L10 PtMn, uniaxial [100] strain of +2.25%, laterally clamped
functional: HSE06 hybrid DFT
remark: doubtful: the run may have ended in a false, metastable or unconverged electronic or spin state
density of states within about 0.4 eV of the Fermi level: 0.240 states/eV per atom
largest spin moment on one atom: 4.439 μB
expt.: unstrained PtMn (P4/mmm): ordered moment 4.3 μB (for Mn, atomically ordered)

Ga₂AlTe₄ (Aem2, no. 39)
functional: WC
density of states within about 0.4 eV of the Fermi level: 0.248 states/eV per atom

La4AsSe2S (Fmmm)
functional: DFT (PBEsol)
density of states within about 0.4 eV of the Fermi level: 0.505 states/eV per atom

Sc₆O₃N₂ (C2/m, no. 12)
functional: HSE06 hybrid DFT
density of states within about 0.4 eV of the Fermi level: 0.296 states/eV per atom

CaIrP (Pmc2₁, no. 26)
functional: EV93
density of states within about 0.4 eV of the Fermi level: 0.558 states/eV per atom

niobium digermanide (Pnma, no. 62)
functional: r²SCAN+D3(BJ)
density of states within about 0.4 eV of the Fermi level: 0.511 states/eV per atom

MgRuAgIn (P4̄2m, no. 111)
functional: DFT (PBEsol)
density of states within about 0.4 eV of the Fermi level: 0.442 states/eV per atom

HfSnPt2S8 (P2/m), on the lattice of TiSnPt2S8
functional: DFT-LDA
remark: doubtful: it relaxed to a cell whose proportions differ from the given one's by over 8%
density of states within about 0.4 eV of the Fermi level: 0.168 states/eV per atom

Pd₈SbP₂ (C2/m, no. 12), -0.75% biaxial strain parallel to (100)
functional: DFT (PBEsol)
density of states within about 0.4 eV of the Fermi level: 0.370 states/eV per atom
energy relative to the unstrained cell: 1.412 meV/atom
mean in-plane stress, positive in tension: -2.090 GPa

WNbSeTe₃ (P3m1, no. 156)
functional: rev-vdW-DF2
density of states within about 0.4 eV of the Fermi level: 0.513 states/eV per atom

PtSn₂V₂S₁₀ (P3̄m1, no. 164)
functional: r²SCAN+D3(BJ)
remark: doubtful: the average over energy may be far from the value at the Fermi level itself, and can even change the other way
density of states within about 0.4 eV of the Fermi level: 0.342 states/eV per atom

SbMnSe₅ (P2₁/m, no. 11)
functional: r²SCAN+rVV10
density of states within about 0.4 eV of the Fermi level: 0.361 states/eV per atom
spin polarisation near the Fermi level: 20.59 %
largest spin moment on one atom: 3.589 μB

Fe₂TeS₆ (P4₂/mnm, no. 136), at a pressure of 10 GPa
functional: rSCAN
density of states within about 0.4 eV of the Fermi level: 0.457 states/eV per atom
spin polarisation near the Fermi level: -27.60 %
largest spin moment on one atom: 1.593 μB

FePd₈Cu₂ (C2/m, no. 12)
functional: r2SCAN meta-GGA
density of states within about 0.4 eV of the Fermi level: 0.806 states/eV per atom
spin polarisation near the Fermi level: -29.39 %
largest spin moment on one atom: 3.627 μB

Zr₄S₅Se₂Te (P3m1, no. 156), at a pressure of 4 GPa
functional: SCAN
remark: doubtful: the average over energy may be far from the value at the Fermi level itself, and can even change the other way
density of states within about 0.4 eV of the Fermi level: 0.384 states/eV per atom

TlInCuCl₂Br₂ (Cmmm, no. 65)
functional: WC
remark: doubtful: the average over energy may be far from the value at the Fermi level itself, and can even change the other way
density of states within about 0.4 eV of the Fermi level: 0.460 states/eV per atom

AgSn₂Sb (P2/m, no. 10), P2/m ordering, 67% unlike pairs
functional: DFT (PBEsol)
remark: doubtful
density of states within about 0.4 eV of the Fermi level: 0.527 states/eV per atom
energy relative to the R-3m order: 69.10 meV/atom

Ag3AlF8 (C222), +2% uniaxial strain along [100]
functional: r2SCAN meta-GGA
density of states within about 0.4 eV of the Fermi level: 0.482 states/eV per atom
energy relative to the unstrained cell: 0.290 meV/atom
uniaxial stress, positive in tension: 0.568 GPa

Y₈C₂BiP₃ (Amm2, no. 38)
functional: HSE06 hybrid DFT
density of states within about 0.4 eV of the Fermi level: 0.588 states/eV per atom

Ni₈Al₂P (Immm, no. 71)
functional: TM
density of states within about 0.4 eV of the Fermi level: 0.734 states/eV per atom

AuCu3-type PuAl₃
functional: HSE06 hybrid DFT
remark: doubtful: the cells may be in different spin or electronic states, so their differences needn't come from the stated change
density of states within about 0.4 eV of the Fermi level: 0.541 states/eV per atom
largest spin moment on one atom: 5.054 μB

TaNb₂Ni₂Al₇ (Cm, no. 8)
functional: optB88-vdW
density of states within about 0.4 eV of the Fermi level: 0.610 states/eV per atom

RhSn₂ (Pnma, no. 62)
functional: DFT-LDA
density of states within about 0.4 eV of the Fermi level: 0.481 states/eV per atom

Cr₄AgZnO₈ (F4̄3m, no. 216)
functional: r2SCAN meta-GGA
density of states within about 0.4 eV of the Fermi level: 0.315 states/eV per atom
spin polarisation near the Fermi level: 99.58 %
shear modulus (Hill average): 46.78 GPa
Young's modulus (Hill average): 129.7 GPa
elastic constant C11: 224.2 GPa
elastic constant C12: 172.4 GPa

W₂Fe₃Sb (P6₃/mmc, no. 194)
functional: DFT-LDA
density of states within about 0.4 eV of the Fermi level: 1.243 states/eV per atom
spin polarisation near the Fermi level: -36.42 %
largest spin moment on one atom: 1.228 μB

Ta2WFe (P4/mmm), no spin
functional: DFT (PBEsol)
density of states within about 0.4 eV of the Fermi level: 0.815 states/eV per atom
energy relative to the ferromagnetic start: 38.79 meV per Fe atom

HfTiRh₆In₄ (Amm2, no. 38), (001) biaxial strain, ε_∥ = +2%, ε_⊥ = 0
functional: r2SCAN meta-GGA
density of states within about 0.4 eV of the Fermi level: 0.463 states/eV per atom
energy relative to the unstrained cell: 14.06 meV/atom
mean in-plane stress, positive in tension: 6.840 GPa

MgHg₂Hf₃Ti₃Ag₃ (Cmm2, no. 35), +0.5% strain applied along the [010] axis
functional: HSE06 hybrid DFT
density of states within about 0.4 eV of the Fermi level: 0.353 states/eV per atom

Sr₃TiFe₂O₉ (P4/mmm, no. 123), +1.6% strain applied along the [110] axis
functional: rSCAN
density of states within about 0.4 eV of the Fermi level: 0.114 states/eV per atom
spin polarisation near the Fermi level: 27.08 %
largest spin moment on one atom: 3.414 μB

NbNiGe (Pnma, no. 62), +2% biaxial strain parallel to (001)
functional: WC
density of states within about 0.4 eV of the Fermi level: 0.625 states/eV per atom

W₃ReS₇Te (P3m1, no. 156)
functional: rev-vdW-DF2
density of states within about 0.4 eV of the Fermi level: 0.343 states/eV per atom

NbWFe2Co8 (P-4m2)
functional: r2SCAN meta-GGA
density of states within about 0.4 eV of the Fermi level: 1.082 states/eV per atom
spin polarisation near the Fermi level: -50.28 %
largest spin moment on one atom: 2.995 μB